First-principles data

When the initial uptake of HfCl4 after the inhibitor butylphosphonic acid (100 Pa; a full layer wherever it stays) on bare copper(111) versus amorphous Ta2O5, OH coverage 4.7 nm⁻² (p_precursor = 10 Pa) is calculated with transition-state theory on r²SCAN+rVV10 (no better than guessing on published processes) (remark: this method missed its lab check on sticking probabilities; first steps on ideal surfaces, not a film's selectivity; one patch of a glass that a learned potential made; the limits are for a further step that takes 1 s or no time; the slab has a lower form; this approach missed its lab check on selectivity; uptake on Cu(111) is rough; uptake on Ta2O5 may be too low), the lower bound on the uptake rate on Cu(111) relative to that on Ta2O5 at 150 °C, as log10 is -6.5, the lower bound on the uptake rate on Cu(111) relative to that on Ta2O5 at 250 °C, as log10 is -7.5, the lower bound on the uptake rate on Cu(111) relative to that on Ta2O5 at 350 °C, as log10 is -8.2, the upper limit of the common logarithm of the uptake rate on Cu(111) divided by that on Ta2O5, 150 °C is 0.3, the upper limit of the common logarithm of the uptake rate on Cu(111) divided by that on Ta2O5, 250 °C is 0.5 and the upper limit of the common logarithm of the uptake rate on Cu(111) divided by that on Ta2O5, 350 °C is 0.7.